First-principles data

r2SCAN predicts that tetragonal Zn2Ir4TiMg (space group P4/mmm) has a number of 3d electrons per titanium atom in filled states of 2.8, a centre of gravity of the occupied Ti 3d states with respect to the Fermi energy of -2.68 eV, a number of 5d electrons per iridium atom in filled states of 8.3, a centre of gravity of the occupied Ir 5d states with respect to the Fermi energy of -2.49 eV, a number of 3d electrons per zinc atom in filled states of 10 and a centre of gravity of the occupied Zn 3d states with respect to the Fermi energy of -6.80 eV. r2SCAN predicts that tetragonal Cd4MgO5 (space group I-4) has a number of 4d electrons per cadmium atom in filled states of 9.9, an occupied Cd 4d band center relative to the valence band maximum of -6.37 eV, a number of 2p electrons per oxygen atom in filled states of 5.4 and an occupied O 2p band center relative to the valence band maximum of -1.75 eV.